Q: What does GGA-PBEsol give for SnSi2Ge3 (space group No. 119)?
A: The shear modulus (Hill average) is 46.00 GPa, the Young's modulus (Hill average) is 113.4 GPa, the elastic constant C11 is 139.6 GPa, the elastic constant C12 is 24.03 GPa and the elastic constant C13 is 47.76 GPa.

Task: estimate the GGA-PBEsol result for yttrium-site hafnium in AuCu3-type YSn3 (dopant: Hf, 25%) (remark: doubtful).
Answer: density of states within about 0.4 eV of the Fermi level 0.550 states/eV per atom

Task: estimate the GGA-PBE result for KBiO3 (potassium bismuthate) (space group No. 167).
Answer: volume 15.4 Å³ per atom

Q: What does DFT-LDA give for a two-dimensional crystal of As4Se3S3 (remark: doubtful)?
A: The electron affinity is 3.61 eV.

Task: estimate the GGA-PBEsol result for the (11-20) facet of beta-sodium disulfide (film 6.7 angstroms in thickness).
Answer: electron affinity 2.84 eV

Task: estimate the DFT-LDA result for a sheet of BiAlS3 (space group P3m1) (2 layers) (remark: doubtful).
Answer: ionization potential 3.98 eV

Q: What does GGA-PBE give for a slab model of the (100) surface of MgF2 (magnesium fluoride) (ca. 9 Å thick)?
A: The computed smallest direct gap is 6.496 eV.

Task: estimate the PET-OMat-S (machine-learned potential) result for Hf2Zr2C3N (space group No. 166).
Answer: lowest optical phonon at the zone centre (negative if imaginary) 83.34 cm⁻¹

Task: estimate the rSCAN result for a neutral Se vacancy in HfSiSe (space group P4/nmm) (under -1% of biaxial strain in the (001) plane, 24-atom cell).
Answer: computed gap between filled and empty levels 0.000 eV

Task: estimate the GGA-PBE result for the (101) surface of Ca3Cu2O4Cl2 (space group I4/mmm) (3.8 Å film).
Answer: mean distance to the nearest neighbour 2.194 Å, distance between the film's outermost nuclei 3.584 Å and shortest distance between two atoms 1.926 Å

Q: What does r2SCAN+D4 give for CdCl2 (space group R-3m)?
A: The mean electron mass is 0.38 electron masses.

Q: What does PET-OMat-S+D3(BJ) (machine-learned potential) give for a two-dimensional crystal of 3R-molybdenum disulphide (4L)?
A: The cleavage energy is 0.52 J/m².

Task: estimate the TPSS result for a neutral magnesium vacancy in MgZnF4 (space group No. 65) (biaxially strained by -2% in the (001) plane (tetragonal {001}), cell of 24 atoms) (remark: doubtful).
Answer: net spin moment of the cell 2 μB

Q: What does MS2 give for the (001) facet of C54 titanium disilicide (film 4.3 angstroms in thickness)?
A: The density of states within about 0.2 eV of the Fermi level is 0.713 states/eV per atom.

Task: estimate the PBE+D3(BJ) result for a two-dimensional crystal of 3R-MoSSe (1L).
Answer: hole mass (harmonic mean over directions) 0.677 m_e

Task: estimate the DFT-LDA result for HfW2CrN2 (space group P4mm).
Answer: density of states within about 0.2 eV of the Fermi level 0.351 states/eV per atom, shear modulus (Hill average) 169.1 GPa, Young's modulus (Hill average) 434.3 GPa, elastic constant C11 558.3 GPa, elastic constant C12 291.1 GPa and elastic constant C13 192.7 GPa

Task: estimate the DFT-LDA result for the (010) facet of TiVCo2Si2 (space group No. 11) (film 3.6 angstroms in thickness).
Answer: surface energy 2.80 J/m²

Task: estimate the GGA-PBE result for Ge substituting for Ga (site 1 of 4) in GaAlP2 (space group P1) (1 in 8) (remark: doubtful: it includes the strain energy of another functional's geometry).
Answer: substitution energy 1.50 eV

Task: estimate the PET-MAD-S 1.6 (machine-learned potential) result for W4Sn3MoS16 (space group No. 187) (remark: doubtful: it includes the strain energy of another functional's geometry).
Answer: energy of mixing from WMoS4 and WSnS4 in the P-6m2 structure 76.46 meV/atom

Q: What does r²SCAN give for the (010) surface of In2GaAlSb4 (space group Cm) (6.8 Å film)?
A: The surface energy is 0.53 J/m².

Q: What does MACE-MPA-0 (machine-learned potential) give for CrTaC2 (space group No. 166)?
A: The shear modulus (Hill average) is 154.2 GPa, the Young's modulus (Hill average) is 390.8 GPa, the elastic constant C11 is 466.0 GPa, the elastic constant C12 is 163.2 GPa, the elastic constant C13 is 187.4 GPa and the elastic constant C33 is 515.8 GPa.

Q: What does GGA-PBE give for Ca4Mg3PbGe4 (space group No. 215)?
A: The density is 3.711 g/cm³, the mean distance to the nearest neighbour is 2.955 Å, the lattice constant a is 6.890 Å, the mean distance from Mg to its 4 nearest neighbours is 2.956 Å and the mean distance from Pb to its 4 nearest neighbours is 3.071 Å.

Q: What does r²SCAN give for zirconium-site titanium in Hf3Zr2N5 (space group No. 12) (1 in every 6 substituted)?
A: The density of states within about 0.4 eV of the Fermi level is 0.317 states/eV per atom.

Q: What does HSE give for a slab model of the (110) surface of AlP (aluminium phosphide) (~8 Å thick, outermost P replaced by Sb)?
A: The electron affinity is 4.04 eV.

Task: estimate the GGA-PBE result for GaAlSbAs (space group Cm).
Answer: hole mass (harmonic mean over directions) 0.092 m_e and energy of mixing from GaAlSb2 and GaAlAs2 in the Cm structure 12.96 meV/atom

Q: What does r2SCAN+rVV10 give for a two-dimensional crystal of ZnWO4 (zinc tungstate) (space group No. 15) (1L)?
A: The electron affinity is 3.93 eV.

Task: estimate the PBE0@PBE result for the (001) facet of scheelite-type PWO (space group No. 88) (film 14.9 angstroms in thickness).
Answer: ionization potential 8.23 eV

Task: estimate the GGA-PBEsol result for RuPd2NiGe2 (space group P4/nmm).
Answer: energy of formation -0.30 eV per atom

Task: estimate the GGA-PBEsol result for AlInGa2Sb4 (space group No. 111).
Answer: longitudinal speed of sound in a polycrystal 3.967 km/s, transverse speed of sound in a polycrystal 2.211 km/s and elastic Debye temperature 235.4 K

Task: estimate the AM05 result for Ti2AgIn (space group No. 99).
Answer: density of states within about 0.2 eV of the Fermi level 0.999 states/eV per atom and mean Fermi velocity 2.566 10⁵ m/s

Task: estimate the r2SCAN+D3(BJ) result for a two-dimensional crystal of BeCl2 (beryllium chloride) (space group No. 164) (3L).
Answer: ionization potential 7.98 eV

Task: estimate the r²SCAN result for CdSO4 (cadmium sulphate) (space group No. 63).
Answer: energy of formation -1.56 eV per atom
Experimentally, CdSO4 (Pmn21) has a formation enthalpy of -222.22 kcal/mol (291 K).